[r²SCAN] Cl6LiRb2Sc (space group Fm-3m): formation energy = -2.36 eV/atom